First-principles data

r2SCAN meta-GGA run on Pd2CuAg (No. 166) finished: formation energy = -0.07 eV/atom